Simulation summary

formula, case, theory, remark, "E_seg at the most stable segregation site, relative to a substitutional site in bulk NiAl (negative if bound) [eV]"
Zn→Ni substitution (Zn in place of Ni) at the Σ3 (111)[1-10] symmetric tilt GB in CsCl-structure NiAl, area per solute atom of 0.57 nm², r2SCAN, not checked against measurements, -0.52
"Cl in place of Al at the NiAl(110)/AlN(000-1) (wurtzite, N-terminated) coincidence interface", "one impurity atom per 0.93 nm², near-coincidence match of 8:11 surface cells, in-plane rotation 12.4°, misfit accommodated by straining AlN 3.7% and -2.7%", r2SCAN, "not checked against measurements; an idealized interface, with no sites tried inside the AlN; the solute relaxes over 1 Å off that site", -3.31